According to GGA-PBE, Ge2Si (Cmcm) has an energy of formation of 0.03 eV per atom.